{"formula": "WMo2Si6", "sg": "C222", "case": "-0.8% uniaxial strain along [001]", "xc": "r²SCAN", "calculated band gap [eV]": 0.00}
{"formula": "ZrVC2", "sg": "R-3m", "case": "-1.2% uniaxial strain along [11-20]", "xc": "GGA-PBE", "volume [Å³/atom]": 10.9}
{"formula": "ScInN2", "sg": "R-3m, no. 166", "case": "under biaxial strain of -0.75% in the (0001) plane", "xc": "GGA-PBEsol", "energy relative to the unstrained cell [meV/atom]": 2.013, "mean in-plane stress, positive in tension [GPa]": -3.388}
{"formula": "KFe2As2", "sg": "I4/mmm", "xc": "r²SCAN", "magnetic moment [μB/atom]": 0.46}
{"formula": "MgZnSe2", "sg": "P3m1, no. 156", "xc": "HSE06@PBE", "calculated band gap [eV]": 2.66}
{"formula": "Pb4SnTe5", "sg": "I4/mmm, no. 139", "xc": "revTPSS", "hole mass (harmonic mean over directions) [m_e]": 0.135}
{"formula": "NbTi3O8", "sg": "C2/m, no. 12", "case": "+1.2% strain applied along the [100] axis", "xc": "revPBE", "remark": "doubtful: the run may have ended in a false, metastable or unconverged electronic or spin state", "magnetic moment [μB/atom]": 0.00}
{"formula": "BaSeS", "sg": "Cc", "xc": "LDA", "formation energy [eV/atom]": -1.50}
{"formula": "SnN", "sg": "Fm-3m", "xc": "r²SCAN", "elastic constant C44 [GPa]": 61.48}
{"formula": "Y2O2Se", "sg": "P-3m1, no. 164", "case": "ε = +2% along [0001], all other strain components zero", "xc": "GGA-PBE", "mean distance to the nearest neighbour [Å]": 2.438, "shortest distance from O to its first shell of neighbours [Å]": 2.294, "longest distance from O to its first shell of neighbours [Å]": 2.318}
{"formula": "AlN", "sg": "Fm-3m", "xc": "GGA-PBE", "shear modulus (Hill average) [GPa]": 218.4, "Young's modulus (Hill average) [GPa]": 505.2, "elastic constant C11 [GPa]": 413.8, "elastic constant C12 [GPa]": 161.2, "elastic constant C44 [GPa]": 315.1, "experiment": "AlN (P63mc): shear modulus 130.8 GPa; AlN (hexagonal, P63mc): Young's modulus 350 GPa (ceramic)"}
{"formula": "IrPt", "sg": "R-3m", "case": "+3% biaxial strain in the (10-10) plane", "xc": "r²SCAN+rVV10", "density of states within about 0.2 eV of the Fermi level [states/eV per atom]": 1.351, "mean Fermi velocity [10⁵ m/s]": 4.683, "energy relative to the unstrained cell [meV/atom]": 39.30, "mean in-plane stress, positive in tension [GPa]": 13.55}